First-principles data

At the r2SCAN+rVV10 level, RbCaAs [P4/nmm] shows a shear elastic modulus of 12 GPa and a Young's modulus of elasticity of 31 GPa. According to HSE06 hybrid DFT, HfV$_{2}$O$_{6}$ [Pmn2$_{1}$] (temperature: 300) (remark: without scattering by spins, k-mesh untested) has a maximum directional lattice thermal conductivity κ$_{lat}$ at room temperature (BTE with HSE06 force constants) of 4.87 W m⁻¹ K⁻¹, a mean phonon thermal conductivity κ$_{ph}$ at room temperature for isotopically pure material (Boltzmann transport, HSE06) of 4.73 W m⁻¹ K⁻¹, a BTE-calculated a-axis lattice thermal conductivity κ$_{L}$ at room temperature at the HSE06 level of 4.87 W m⁻¹ K⁻¹, a κ$_{lat}$ along the b axis at room temperature from the phonon Boltzmann equation in HSE06 of 4.60 W m⁻¹ K⁻¹ and a lattice thermal cond. κ$_{latt}$ ∥ c (T = 300 K, HSE06, Boltzmann eq.) of 4.65 W m⁻¹ K⁻¹. According to Boltzmann equation in the hybrid HSE06, Bi$_{2}$Mg$_{4}$O$_{9}$ [P-3c1] has a coherence fraction κ$_{C}$/κ$_{L}$ at room temperature (HSE06, BTE) of 5.57 %, a max-to-min anisotropy ratio of the phonon thermal conductivity at room temperature from HSE06 BTE calculations of 1.19, a lowest directional lattice thermal conductivity at room temperature from the Boltzmann transport equation with HSE06 of 6.93 W m⁻¹ K⁻¹, a HSE06-BTE average phonon linewidth normalized by frequency at room temperature of 1.51 % and an average lattice thermal conductivity at room temperature (HSE06) of 7.38 W m⁻¹ K⁻¹. At the HSE06 hybrid DFT level, wurtzite-derived Mg$_{2}$SbN$_{3}$ shows a maximum directional lattice thermal conductivity κ$_{lat}$ at room temperature (BTE with HSE06 force constants) of 48.22 W m⁻¹ K⁻¹. According to Boltzmann equation in r2SCAN, with Sr's mass set to 226, SrSiO$_{3}$ (strontium metasilicate) [R-3m] (temperature: 300, mass of: Sr, mass: 226.0) has a κ$_{l}$,avg (300 K, BTE, r2SCAN, mass of one element modified) of 7.28 W m⁻¹ K⁻¹, a lattice thermal conductivity along the most conductive direction at room temperature (BTE, r2SCAN, atomic mass of one element changed) of 8.76 W m⁻¹ K⁻¹, a lowest directional κ$_{L}$ at room temperature (r2SCAN, phonon BTE, mass of one element altered) of 6.53 W m⁻¹ K⁻¹, a ratio of κ$_{ph}$ along the most conductive direction to that along the least conductive at room temperature with one element assigned a different mass (Boltzmann transport, r²SCAN meta-GGA) of 1.34, a r2SCAN BTE isotope-pure κ$_{ph}$ at room temperature, averaged over directions, with one element assigned a different mass of 7.32 W m⁻¹ K⁻¹ and an average phonon linewidth-to-frequency ratio at room temperature from the r2SCAN Boltzmann transport equation with the mass of one element modified of 1.81 %. According to r2SCAN+U, Li$_{2}$CaUF$_{8}$ [I-4] (remark: the magnetic order is undecided) has a maximum local magnetic moment of 1.70 μ_B, a saturation magnetization of 0.16 T and a lowest energy among non-FM spin configurations, referenced to FM of 0.0 meV per magnetic atom. According to r2SCAN meta-GGA, the HfZr$_{3}$N$_{2}$ (20-21) surface [P-3m1] has a vacuum work function of 3.47 eV. At the Eliashberg theory (on r2SCAN's linear response, with PBEsol's spin-orbit correction) level, Ti$_{2}$AsTe$_{2}$ [R-3m] shows a Sommerfeld constant from r2SCAN with any spin-orbit coupling correction included of 6.82 mJ/(mol K²), an anisotropic Eliashberg Tc with the r2SCAN functional (incl. SOC correction, if any) of 0.0 K, an electron-phonon coupling strength of 0.32, a r2SCAN-based isotropic Migdal–Eliashberg critical temperature corrected for spin-orbit interaction where applicable of 0.0 K, a product λ⟨ω²⟩ of EPC constant and mean square phonon frequency in r2SCAN, with any SOC correction of 154 meV² and an Allen-Dynes logarithmic average frequency ω$_{ln}$ (r2SCAN, any SOC correction included) of 18.5 meV. At the HSE06 hybrid DFT level, Li$_{2}$CdSiTe$_{4}$ [I-42m] shows a calculated minimum vertical gap between the valence and conduction bands of 2.09 eV. At the r2SCAN+rVV10 level, CuGeAsTe [R3m] shows an orientationally averaged coefficient of linear thermal expansion α$_{L}$ at room temperature from fully quasiharmonic r²SCAN calculations of 8.1 ppm/°C, a r²SCAN fraction of the positive part of CTE(300 K) compensated by modes with γ$_{i}$ < 0 of 15 %, a maximum coefficient of linear thermal expansion in any direction at room temperature (r2SCAN) of 8.6 ppm/°C, a minimum principal CTE α$_{min}$ at room temperature (r2SCAN) of 7.4 ppm/°C and a minimum axial CTE at room temperature (r2SCAN+vdW) of 7.4 ppm/°C. According to r2SCAN meta-GGA, Sc8RuAg2 [C2/m] has a smallest principal plasma frequency of 0.81 eV, a maximum plasma frequency over all directions of 1.12 eV, an ω$_{p}$,a of 0.87 eV, a plasma frequency for light polarized along b of 1.12 eV, an ω$_{p}$,c of 0.97 eV and a v$_{F}$ (rms) of 1.76 10⁵ m/s. At the r2SCAN meta-GGA level, pyrochlore dysprosium stannate (temperature: 300) shows a largest eigenvalue of κ$_{lat}$ (r2SCAN, phonon BTE, T = 300 K) of 3.41 W m⁻¹ K⁻¹, a direction-averaged phonon thermal conductivity of the isotopically pure crystal at room temperature from the Boltzmann transport equation with r2SCAN of 3.42 W m⁻¹ K⁻¹, a r2SCAN BTE 4ph share of heat-carrying phonon scattering at room temperature of 14.9 %, a mean free path above which phonons carry half of the heat at room temperature (Boltzmann transport, r²SCAN) of 38.2 nm, a κ$_{lat}$ along the a axis at room temperature from the phonon Boltzmann equation in r2SCAN of 3.41 W m⁻¹ K⁻¹ and a b-axis lattice thermal conductivity at room temperature from the Boltzmann transport equation with r2SCAN of 3.41 W m⁻¹ K⁻¹.